Simulation summary

| formula | system | functional | remark | result |
|---|---|---|---|---|
| 2H-WSe2 (P63/mmc) with O on 2.08% of the Se sites (6.7×10²⁰ cm⁻³) | bulk layered crystal, periodic array of neutral dopants, at the undoped r2SCAN+rVV10 lattice, no spin-orbit coupling | HSE06 on r²SCAN+rVV10 geometries | not checked against measurements | band velocity relative to the undoped band's (corrected for the array's band folding, conduction band, at the level that one electron per dopant would reach) 0.96; spectral weight kept by the unfolded band (conduction band, at the level that one electron per dopant would reach) 92 %; share of the band on O (conduction band, at the level that one electron per dopant would reach) 0.2 %; share of the band on the replaced atom before doping (conduction band, at the level that one electron per dopant would reach) 0.5 % |
| A-lanthanum(III) oxide | hafnium-aluminum pair (Hf<sub>La</sub>–Al<sub>La</sub>), charge +1, C1 but nearly Cs symmetry, local vibrational mode: the 4th highest of 5 | r²SCAN | its lab check passed, but had no case like this | harmonic wavenumber 620 cm-1 |